First-principles data

Formula  Symmetry  Method  Result
InGaSn2S5  Cmc21  r²SCAN+rVV10 shifted to the HSE06 gap  n_a(589 nm) 3.67; RI at 589 nm (along b) 3.31; n_c(589 nm) 4.05
hexagonal K2Zn2BiAs  P-6m2, #187  r²SCAN+rVV10  E_f -0.42 eV atom⁻¹